First-principles data

When an O atom (neighbours Ga at 1.85 Å (which has 4 O), Ga at 1.91 Å (4 O), Zn at 2.11 Å (4 O); 1.55 Å from the defect) at an O vacancy (charge +2; the missing O was bonded to 2 Ga and 2 Zn; nearest metals Ga at 1.8 Å, Ga at 2.0 Å, Zn at 2.1 Å, Zn at 2.6 Å and Zn at 3.4 Å) in non-crystalline Ga-Zn oxide of metal composition Ga:Zn = 1:1 (broadened by 1 eV, energy scale aligned to the experimental peak of ZnO) is calculated with r2SCAN with half a core hole (remark: not checked against measurements; a learned potential made the glass), the peak cross-section of the O K-edge absorption (1st of 3 peaks) is 1.27 Mb, the peak cross-section of the O K-edge absorption (2nd of 3 peaks) is 0.65 Mb and the peak cross-section of the O K-edge absorption (3rd of 3 peaks) is 0.43 Mb.

When the HF-mediated oxidation of the Ge-H linkage of cluster GeH2(SiH3)-H (SiGe model) by peracetic acid in H2O (extra explicit H2O: 3, etchant: 1 M and preassociated, oxidation: single-step) is calculated with PBE0-D3(BJ)/SMD//B3LYP-D4 (remark: this method missed its lab check; B3LYP-D4 and ωB97M-V disagree, so the saddle may be misplaced; ωB97M-V's barriers for Ge and SiGe are far above those from measured etch rates), the Gibbs energy barrier at 25 °C (largest rise from the reactants or any minimum reached first) is 100.0 kJ/mol and the log10 of the Eyring rate per bond in s⁻¹ (25 °C, 1 mol/L of preassociated etchant) is -4.7.

We ran rev-vdW-DF2 on r2SCAN+rVV10 geometries on the reaction Te-O + HF → Te-F + H-O of one molecule with one Te-O bond in non-crystalline TeO2 (min. found across such bonds) (remark: barely checked against measurements; a learned potential made the glass; probably about 0.2 eV too low, to judge by coupled cluster on molecules; the molecule may have easier ways to react) and found that its transition-state energy (relative to the free gas and the empty glass) is -0.29 eV.

We ran harmonic transition-state theory on optB88-vdW//rev-vdW-DF2 on the reaction N2H4* → 2 NH2* on Ru(0001) precovered with 11.8 F per nm² (1.02 nm² cell) (remark: the same calculation in rev-vdW-DF2 missed its lab check on clean surfaces' barriers) and found that its log10 of the forward rate constant in s⁻¹ (200 °C) is -1.5, its log10 of the forward rate constant in s⁻¹ (300 °C) is 1.2, its log10 of the forward rate constant in s⁻¹ (400 °C) is 3.1 and its log10 of the backward rate constant in s⁻¹ (300 °C, per site at unit coverages) is 4.1.